Computed values

N2 adsorbed on Ir(111), with a quarter layer of O in fcc hollows (2×2), coverage 0.98 per nm², intact / r²SCAN+rVV10 / shortest bond from adsorbate N to surface Ir 1.93 Å / largest change in N-N bond length on adsorption 0.016 Å